Simulation summary

aqueous-phase Si–H scission by OH⁻ in the Si(SiH3)3-H cluster model of Si, associative pathway, 2 additional explicit waters, etchant concentration 1 mol/L | ωB97M-V/SMD//B3LYP-D4 (remark: this method missed its lab check) | gas-phase electronic energy term in the Gibbs free energy barrier ΔG‡ at 25 °C -84.6 kJ mol⁻¹ | implicit-solvent correction to the activation free energy at 25 °C 97.9 kJ mol⁻¹ | zero-point component ΔE_ZPE of the Gibbs activation energy at 25 °C 1.5 kJ mol⁻¹ | thermal enthalpy component of the free energy barrier at 25 °C -0.6 kJ mol⁻¹ | entropic contribution (−TΔS‡) to the Gibbs free energy of activation at 25 °C 50.4 kJ mol⁻¹
a 5-atom Zn cluster on bare β-Si3N4(0001), lowest form found, unreacted with the surface | GGA-PBEsol (remark: the same calculation in r2SCAN+rVV10 missed its lab check; the surface is metastable, as it has a lower form) | formation energy per atom relative to the bulk metal -0.34 eV | average binding energy per atom of the supported cluster, free-atom reference (positive = bound) 1.92 eV | fragmentation energy into adsorbed clusters of 3 and 2 atoms -0.18 eV
rutile GeO2 (space group P42/mnm), B on O's site | r²SCAN | off-centre displacement of the B atom at charge +3 1.75 Å
amorphous indium gallium zinc oxide with an atomic ratio of In:Ga:Zn = 10:1:1, 14 O atoms (those within 4 Å of the defect) at an O vacancy holding one H (charge -1; as H on metal; the missing O was bonded to 4 In; nearest metals In at 2.0 Å, In at 2.5 Å, In at 2.5 Å, Ga at 2.7 Å and In at 3.2 Å) | r²SCAN (remark: not checked against measurements; a learned potential made the glass; it may ionize in a larger cell; metals trap two of the electrons, and in HSE06 such forms are almost never as stable as charge +1; includes a lasting rearrangement of the glass; without the cell's charged background, about 0.2 eV higher per unit of positive charge) | site-averaged initial-state O 1s CLBE shift relative to the same sites without the defect -0.05 eV
the reaction Si2H6* → SiH3SiH2* + H* on Si-terminated C54-TiSi2(111) precovered with 10.3 CH3 per nm², 1.36 nm² cell | harmonic transition-state theory on rev-vdW-DF2 (remark: this method missed its lab check on clean surfaces' barriers; the surface itself rearranges; the layer rearranges into a lower form than its reference; an adsorbed state may be short-lived; the layer has a lower arrangement that the search missed; counts from the reactant's rearranged layer; may include a further rebuilding of the surface; the barrier may be too low, as DFT didn't follow the whole path) | lg(k_fwd/s⁻¹) at 200 °C -12.5 | lg(k_fwd/s⁻¹) at 300 °C -8.2 | lg(k_fwd/s⁻¹) at 400 °C -5.3
reaction Cu(s) + HI(g) → CuI(s) + 1/2 H2(g) | rev-vdW-DF2 (remark: not checked against measurements) | reaction energy without zero-point or thermal corrections -0.65 eV | Gibbs free energy of reaction at 200 °C and 1 bar partial pressure of each gas -0.26 eV | Gibbs free energy of reaction at 300 °C and 1 bar partial pressure of each gas -0.19 eV | Gibbs free energy of reaction at 400 °C and 1 bar partial pressure of each gas -0.12 eV
amorphous In-Ga-O with In:Ga = 3:1, O atom (bonded to 3 In and 1 Ga; 2.63 Å from the defect) at an O vacancy holding one H (charge +1; as H on metal; the missing O was bonded to 3 In and 1 Ga; nearest metals In at 2.1 Å, Ga at 2.2 Å, In at 2.2 Å, In at 2.5 Å and In at 3.4 Å) | HSE06 on r2SCAN geometries (remark: such values missed their lab check; a learned potential made the glass) | ¹⁷O quadrupole coupling constant (C_Q) -2.29 MHz
α-germanium, Al–F complex (Al_Ge–F_i), lowest-energy configuration for each charge state | DD-r2SCAN | (0/2-) level relative to the valence band maximum 0.49 eV | dε(0/-2)/dP, referenced to the VBM -22 meV/GPa | pressure coefficient of E_C − ε(0/-2) 70 meV/GPa